Calculated properties

[r2SCAN meta-GGA] BaNb3O7N (Cm): average atomic basin volume of barium from Bader analysis = 26.2 Å3, average atomic basin volume of niobium from Bader analysis = 9.8 Å3, average atomic basin volume of oxygen from Bader analysis = 15.2 Å3, average atomic basin volume of nitrogen from Bader analysis = 17.0 Å3
[r2SCAN meta-GGA] HfW3Fe8 (P3m1): average atomic basin volume of hafnium from Bader analysis = 12.8 Å3, average atomic basin volume of tungsten from Bader analysis = 17.2 Å3, average atomic basin volume of iron from Bader analysis = 11.9 Å3
[r2SCAN meta-GGA] Zn2GeF6 (P-31m): average atomic basin volume of zinc from Bader analysis = 8.6 Å3, average atomic basin volume of germanium from Bader analysis = 14.4 Å3, average atomic basin volume of fluorine from Bader analysis = 13.9 Å3
[r2SCAN+rVV10] C9H18AgClN6S3 (R3c): average atomic basin volume of silver from Bader analysis = 21.5 Å3, average atomic basin volume of carbon from Bader analysis = 7.7 Å3, average atomic basin volume of nitrogen from Bader analysis = 13.3 Å3, average atomic basin volume of hydrogen from Bader analysis = 4.9 Å3, average atomic basin volume of sulfur from Bader analysis = 28.3 Å3, average atomic basin volume of chlorine from Bader analysis = 29.1 Å3
[r2SCAN+U] Cs3Ag2NpBr9 (P-3m1): average atomic basin volume of cesium from Bader analysis = 41.6 Å3, average atomic basin volume of silver from Bader analysis = 20.0 Å3, average atomic basin volume of neptunium from Bader analysis = 19.6 Å3, average atomic basin volume of bromine from Bader analysis = 39.4 Å3
[r2SCAN+U] RbSrUBr6 (P-31c): average atomic basin volume of rubidium from Bader analysis = 30.9 Å3, average atomic basin volume of strontium from Bader analysis = 19.8 Å3, average atomic basin volume of uranium from Bader analysis = 23.0 Å3, average atomic basin volume of bromine from Bader analysis = 46.3 Å3
[r2SCAN+rVV10] Na3AgU2Se6 (C2/m): average atomic basin volume of sodium from Bader analysis = 9.5 Å3, average atomic basin volume of silver from Bader analysis = 20.8 Å3, average atomic basin volume of uranium from Bader analysis = 20.6 Å3, average atomic basin volume of selenium from Bader analysis = 35.2 Å3
[r2SCAN+rVV10] C10H12Cl2CuO6 (C2/c): average atomic basin volume of copper from Bader analysis = 9.1 Å3, average atomic basin volume of hydrogen from Bader analysis = 6.0 Å3, average atomic basin volume of carbon from Bader analysis = 8.2 Å3, average atomic basin volume of oxygen from Bader analysis = 14.7 Å3, average atomic basin volume of chlorine from Bader analysis = 27.4 Å3